According to DFT-PBEsol, W_Cr in hexagonal AsCrFe (P-62m) (1 out of 9) (remark: not the ground state) has a DOS within ~0.4 eV of EF of 1.032 states/eV per atom, a spin polarisation near the Fermi level of 19.66 %, a total magnetization of the cell of 14.15 μ_B and a largest on-site spin moment of 1.989 μ_B.